DFT results

crystal, system, functional, remark, result
amorphous Ga-Zn-O with Ga:Zn = 2:1, "O atom (bonded to 2 Ga and 1 Zn; 3.82 Å from the defect) at an O vacancy holding two H (charge +2; as one H on metal and a hydroxyl; the missing O was bonded to 2 Ga and 1 Zn; nearest metals Ga at 1.7 Å, Zn at 2.0 Å, Ga at 2.5 Å, Zn at 2.9 Å and Ga at 3.1 Å)", HSE06 on r2SCAN geometries, such values missed their lab check; a learned potential made the glass; includes a lasting rearrangement of the glass, ¹⁷O quadrupolar coupling constant C_Q 3.47 MHz
amorphous Ga-Zn-O with Ga:Zn = 5:1, "O atom (bonded to 2 Ga and 1 Zn; 1.89 Å from the defect) at interstitial H (charge +1; as a hydroxyl; nearest metals Ga at 2.4 Å, Ga at 2.4 Å, Ga at 2.5 Å, Ga at 2.9 Å and Zn at 3.1 Å)", HSE06 on r2SCAN geometries, such values missed their lab check; a learned potential made the glass, ¹⁷O quadrupolar coupling constant C_Q -5.08 MHz
amorphous oxide with a metal composition of In:Ga:Zn = 2:1:2, "O atom (bonded to 1 In, 1 Ga and 1 Zn; 2.99 Å from the defect) at an O vacancy holding one H (charge -1; as H on metal; the missing O was bonded to 1 Ga and 3 Zn; nearest metals Zn at 1.7 Å, Ga at 2.1 Å, Zn at 2.5 Å, Zn at 2.8 Å and In at 2.8 Å)", HSE06 on r2SCAN geometries, "such values missed their lab check; a learned potential made the glass; it may ionize in a larger cell; metals trap two of the electrons, and in HSE06 such forms are almost never as stable as charge +1", ¹⁷O quadrupolar coupling constant C_Q 5.80 MHz
amorphous In-Zn-O with In:Zn = 1:1, "O atom (bonded to 4 In at 2.09 to 2.33 Å), defect-free, quenched sample 7", HSE06 on r2SCAN geometries, such values missed their lab check; a learned potential made the glass, ¹⁷O quadrupolar coupling constant C_Q -1.68 MHz
amorphous oxide with a metal composition of In:Ga:Zn = 3:1:2, "O atom (bonded to 3 In and 1 Zn; 3.96 Å from the defect) at interstitial H (charge -1; as H on metal; nearest metals Zn at 1.7 Å, In at 1.9 Å, In at 2.2 Å, In at 2.8 Å and In at 3.2 Å)", HSE06 on r2SCAN geometries, such values missed their lab check; a learned potential made the glass; usually not the lowest form at this charge, ¹⁷O quadrupolar coupling constant C_Q 2.82 MHz
amorphous In-Zn-O with In:Zn = 1:3, "O atom (bonded to 2 In and 2 Zn; 3.00 Å from the defect) at an O vacancy holding one H (charge -1; as H on metal; the missing O was bonded to 1 In and 3 Zn; nearest metals Zn at 1.3 Å, In at 2.0 Å, Zn at 2.1 Å, Zn at 2.3 Å and Zn at 3.1 Å)", HSE06 on r2SCAN geometries, "such values missed their lab check; a learned potential made the glass; it may ionize in a larger cell; metals trap two of the electrons, and in HSE06 such forms are almost never as stable as charge +1", ¹⁷O quadrupolar coupling constant C_Q 4.20 MHz
amorphous In-Zn-O with In:Zn = 1:2, "O atom (bonded to 1 In and 3 Zn; 3.22 Å from the defect) at interstitial H (charge -1; as H on metal; nearest metals Zn at 1.6 Å, Zn at 1.7 Å, In at 2.8 Å, Zn at 2.8 Å and Zn at 3.3 Å)", HSE06 on r2SCAN geometries, such values missed their lab check; a learned potential made the glass; usually not the lowest form at this charge, ¹⁷O quadrupolar coupling constant C_Q 2.92 MHz
amorphous Ga-Zn-O with Ga:Zn = 1:5, "O atom (bonded to 1 Ga and 2 Zn; to 1 Ga and 3 Zn without the defect; 3.16 Å from the defect) at an O vacancy holding one H (charge -1; as H on metal; the missing O was bonded to 2 Ga and 1 Zn; nearest metals Ga at 1.6 Å, Zn at 2.0 Å, Ga at 2.9 Å, Zn at 3.0 Å and Zn at 3.3 Å)", LAK on r2SCAN geometries, "such values missed their lab check; a learned potential made the glass; metals trap two of the electrons, and in HSE06 such forms are almost never as stable as charge +1", ¹⁷O quadrupolar coupling constant C_Q -2.88 MHz
amorphous In2O3, "O atom (bonded to 4 In; 2.70 Å from the defect) at an O vacancy holding two H (charge 0; as two H on metals; the missing O was bonded to 4 In; nearest metals In at 2.0 Å, In at 2.2 Å, In at 2.3 Å, In at 2.4 Å and In at 3.3 Å)", r²SCAN, such values missed their lab check; a learned potential made the glass, ¹⁷O quadrupolar coupling constant C_Q -1.79 MHz; quadrupole asymmetry parameter η 0.88
amorphous Ga-Zn-O with Ga:Zn = 1:2, "O atom (bonded to 1 Ga and 3 Zn; 2.95 Å from the defect) at an O vacancy (charge +2; the missing O was bonded to 1 Ga and 2 Zn; nearest metals Zn at 2.4 Å, Ga at 2.4 Å, Zn at 3.0 Å, Zn at 3.2 Å and Zn at 3.5 Å)", r²SCAN, such values missed their lab check; a learned potential made the glass, ¹⁷O quadrupolar coupling constant C_Q -2.97 MHz; quadrupole asymmetry parameter η 0.80
amorphous In-Ga oxide (In:Ga = 1:1), "O atom (bonded to 2 In and 1 Ga; 3.35 Å from the defect) at an O vacancy (charge 0; the missing O was bonded to 1 In and 2 Ga; nearest metals In at 1.5 Å, Ga at 1.8 Å, Ga at 2.5 Å, Ga at 3.0 Å and Ga at 3.6 Å)", HSE06 on r2SCAN geometries, such values missed their lab check; a learned potential made the glass, ¹⁷O quadrupolar coupling constant C_Q 4.40 MHz
amorphous In-Ga-O with In:Ga = 1:5, "O atom (bonded to 1 In and 2 Ga; 3.34 Å from the defect) at interstitial H (charge +1; as a hydroxyl; nearest metals Ga at 2.3 Å, In at 2.6 Å, Ga at 2.7 Å, In at 2.9 Å and In at 2.9 Å)", LAK on r2SCAN geometries, such values missed their lab check; a learned potential made the glass, ¹⁷O quadrupolar coupling constant C_Q 5.58 MHz
amorphous In-Ga-Zn oxide (In:Ga:Zn = 1:2:1), "O atom (bonded to 2 Ga and 1 Zn; 3.76 Å from the defect) at interstitial H (charge +1; as a hydroxyl; nearest metals Zn at 2.4 Å, Ga at 2.4 Å, In at 2.6 Å, In at 2.6 Å and In at 2.7 Å)", r²SCAN, such values missed their lab check; a learned potential made the glass, ¹⁷O quadrupolar coupling constant C_Q 6.41 MHz; quadrupole asymmetry parameter η 0.43
amorphous In-Ga-O with In:Ga = 1:2, "O atom (bonded to 2 In and 1 Ga at 1.76 to 2.15 Å), defect-free, quenched sample 4", r²SCAN, such values missed their lab check; a learned potential made the glass, ¹⁷O quadrupolar coupling constant C_Q 4.86 MHz; quadrupole asymmetry parameter η 0.19
amorphous oxide with a metal composition of In:Ga:Zn = 1:4:1, "O atom (bonded to 2 In, 1 Ga and 1 Zn; 3.56 Å from the defect) at an O vacancy (charge 0; the missing O was bonded to 3 Ga; nearest metals Ga at 1.5 Å, Ga at 1.7 Å, Ga at 2.5 Å, Ga at 3.3 Å and Ga at 3.5 Å)", HSE06 on r2SCAN geometries, "such values missed their lab check; a learned potential made the glass; the sign means little, as η is near 1", ¹⁷O quadrupolar coupling constant C_Q -2.59 MHz
amorphous oxide with a metal composition of In:Ga:Zn = 3:2:1, "O atom (bonded to 3 In and 1 Zn at 2.11 to 2.25 Å), defect-free, quenched sample 7", HSE06 on r2SCAN geometries, such values missed their lab check; a learned potential made the glass, ¹⁷O quadrupolar coupling constant C_Q 3.08 MHz